We ran PET-MAD-S 1.6 (machine-learned potential) on WMoB$_{8}$ [Pmmm] (1/1 SL) and found that its formation energy from the elements is -0.19 eV/atom.
When cubic perovskite barium metaplumbate is calculated with MACE-MPA-0 (machine-learned potential), the formation energy from the elements is -1.83 eV/atom.
We ran PET-OMat-S (machine-learned potential) on CeCuZnP2 [P3m1] and found that its formation energy from the elements is -0.75 eV/atom.
When NbTaCN [P3m1] (4/4 SL) is calculated with PBE, the formation energy from the elements is -0.93 eV/atom.